Q: What does WC give for the (010) surface of β-Li$_{5}$AlO$_{4}$ (6.4 Å film)?
A: The electron affinity is 1.55 eV.

Task: estimate the PBE result for Al$_{4}$As$_{2}$PSb (space group Pm, no. 6) (remark: doubtful).
Answer: mean electron effective mass 0.16 electron masses